{"formula": "monoclinic AsSe2", "sg": "No. 12", "case": "at 4 GPa", "xc": "r²SCAN+D3(BJ)", "computed energy band gap [eV]": 0.4}
{"formula": "hexagonal In4PdNi7", "sg": "No. 187", "xc": "DFT-r2SCAN", "volume [Å^3/atom]": 14}